Computed values

At the LDA level, orthorhombic BaSrBi<sub>2</sub>O<sub>5</sub> (Pnma, #62) (remark: doubtful: it includes the strain energy of another functional's geometry) shows a mixing enthalpy with respect to Pnma Sr<sub>2</sub>Bi<sub>2</sub>O<sub>5</sub> and Pnma Ba<sub>2</sub>Bi<sub>2</sub>O<sub>5</sub> of 7.924 meV per atom.